Formula	Space group	Theory	Remark	Energy of formation [eV/atom]
CoGaAl2	Cmcm	AM05	doubtful: it includes the strain energy of another functional's geometry	-0.32
RhAgPtAl5	P3m1, trigonal	HSE06	doubtful: it includes the strain energy of another functional's geometry	-0.63
Ti3NbC2N2	R3m, rhombohedral	AM05	doubtful: it includes the strain energy of another functional's geometry	-1.40
Cu2Mn2TeO6	C2/m, monoclinic	SOGGA	not the ground state; doubtful: it includes the strain energy of another functional's geometry	-1.01
Ga5Sb2AsTe3	Pmm2, orthorhombic	LDA	doubtful: it includes the strain energy of another functional's geometry	-0.21
TiPdS2	P-6m2, hexagonal	MACE-MPA-0 (machine-learned potential)	-	-0.89
TaWIr3Co3	Amm2, orthorhombic	HSE06	-	-0.36
Ge2STe	Pmc21, orthorhombic	r2SCAN	doubtful: it relaxed to a cell whose proportions differ from the given one's by over 8%	-0.07